{"compound": "Cs4KLiFe2F12", "space_group": "R-3m, #166", "method": "r²SCAN+U", "nearest neighbours (Fe–F) [Å]": 1.92, "nearest neighbours (Li–F) [Å]": 2.03, "nearest neighbours (K–F) [Å]": 2.54, "nearest neighbours (Cs–F) [Å]": 3.16}
{"compound": "BaCoOS", "space_group": "Cmcm, #63", "method": "r²SCAN", "nearest neighbours (Co–O) [Å]": 1.93, "nearest neighbours (Co–S) [Å]": 2.31, "nearest neighbours (Ba–O) [Å]": 2.89}
{"compound": "LaFe2P2", "space_group": "I4/mmm, #139", "method": "r²SCAN", "nearest neighbours (Fe–P) [Å]": 2.28, "nearest neighbours (La–P) [Å]": 3.16}
{"compound": "CuBeGaSe3", "space_group": "Cm, #8", "method": "r²SCAN", "nearest neighbours (Be–Se) [Å]": 2.20, "nearest neighbours (Ga–Se) [Å]": 2.38, "nearest neighbours (Cu–Se) [Å]": 2.39}
{"compound": "barium zirconate", "space_group": "I4/mcm, #140", "method": "r²SCAN", "nearest neighbours (Zr–O) [Å]": 2.10, "nearest neighbours (Ba–O) [Å]": 2.93}
{"compound": "CaZrSi2O7", "space_group": "C2, #5", "method": "r²SCAN", "nearest neighbours (Si–O) [Å]": 1.61, "nearest neighbours (Zr–O) [Å]": 2.08, "nearest neighbours (Ca–O) [Å]": 2.28}
{"compound": "SrAs2O6", "space_group": "P6_3/mcm, #193", "method": "r²SCAN", "nearest neighbours (As–O) [Å]": 1.84, "nearest neighbours (Sr–O) [Å]": 2.52}
{"compound": "1T-vanadium disulfide", "space_group": "P-3m1, #164", "method": "r²SCAN+rVV10", "nearest neighbours (V–S) [Å]": 2.36}
{"compound": "BiTeS", "space_group": "C2/m, #12", "method": "r²SCAN+rVV10", "nearest neighbours (Bi–S) [Å]": 2.58, "nearest neighbours (Te–Te) [Å]": 2.78}
{"compound": "Ni15O28", "space_group": "P-1, #2", "method": "r²SCAN+U", "nearest neighbours (Ni–O) [Å]": 1.83}
{"compound": "NaTlO2", "space_group": "R-3m, #166", "method": "r²SCAN", "nearest neighbours (Tl–O) [Å]": 2.30, "nearest neighbours (Na–O) [Å]": 2.45}
{"compound": "Sr3Ge2P4", "space_group": "P2_1/c, #14", "method": "r²SCAN+rVV10", "nearest neighbours (Ge–P) [Å]": 2.31, "nearest neighbours (Sr–P) [Å]": 3.03}
{"compound": "Ag6VF12", "space_group": "R-3, #148", "method": "r²SCAN", "nearest neighbours (V–F) [Å]": 1.82, "nearest neighbours (Ag–F) [Å]": 2.17}
{"compound": "Pb3Zn3WO6(PO4)2", "space_group": "P321, #150", "method": "r²SCAN", "nearest neighbours (P–O) [Å]": 1.52, "nearest neighbours (W–O) [Å]": 1.92, "nearest neighbours (Zn–O) [Å]": 1.92, "nearest neighbours (Pb–O) [Å]": 2.36}
{"compound": "CaNiPt3O8", "space_group": "R-3m", "method": "r²SCAN+U", "nearest neighbours (Pt–O) [Å]": 2.03, "nearest neighbours (Ni–O) [Å]": 2.11, "nearest neighbours (Ca–O) [Å]": 2.41}
{"compound": "Y2AlVO6", "space_group": "P2_1/c, #14", "method": "r²SCAN+U", "nearest neighbours (Al–O) [Å]": 1.90, "nearest neighbours (V–O) [Å]": 1.99, "nearest neighbours (Y–O) [Å]": 2.25}
{"compound": "CuGaTeSe", "space_group": "Cc, #9", "method": "r²SCAN+rVV10", "nearest neighbours (Cu–Se) [Å]": 2.40, "nearest neighbours (Ga–Se) [Å]": 2.44, "nearest neighbours (Cu–Te) [Å]": 2.55}
{"compound": "Dy2OS2", "space_group": "P2_1/c, #14", "method": "r²SCAN", "nearest neighbours (Dy–O) [Å]": 2.24, "nearest neighbours (Dy–S) [Å]": 2.73}
{"compound": "Cs2Al2O(PO4)2", "space_group": "P-1, #2", "method": "r²SCAN", "nearest neighbours (P–O) [Å]": 1.49, "nearest neighbours (Al–O) [Å]": 1.69, "nearest neighbours (Cs–O) [Å]": 2.99}
{"compound": "SrMgCoF6", "space_group": "P-31c, #163", "method": "r²SCAN+U", "nearest neighbours (Mg–F) [Å]": 1.99, "nearest neighbours (Co–F) [Å]": 2.04, "nearest neighbours (Sr–F) [Å]": 2.44}
{"compound": "magnesium sulfide", "space_group": "R3m, #160", "method": "r²SCAN", "nearest neighbours (Mg–S) [Å]": 2.45}
{"compound": "CoGaTeO6", "space_group": "P42nm", "method": "r²SCAN+U", "nearest neighbours (Co–O) [Å]": 1.91, "nearest neighbours (Te–O) [Å]": 1.92, "nearest neighbours (Ga–O) [Å]": 1.94}
{"compound": "double perovskite Sm2CoMnO6", "method": "r²SCAN+U", "nearest neighbours (Mn–O) [Å]": 1.91, "nearest neighbours (Co–O) [Å]": 2.04, "nearest neighbours (Sm–O) [Å]": 2.32}
{"compound": "Ca2Cu2HfS5", "space_group": "C2/m, #12", "method": "r²SCAN", "nearest neighbours (Cu–S) [Å]": 2.29, "nearest neighbours (Hf–S) [Å]": 2.55, "nearest neighbours (Ca–S) [Å]": 2.82}